LiRuF6 (P312), +3% biaxial strain in the (11-20) plane by DD-PBE0 -> calculated band gap 6.24 eV